DFT results

Q: What does HSE12 give for AcFeO6Cl (space group P312, trigonal)?
A: The largest spin moment on one atom is 1.953 μB.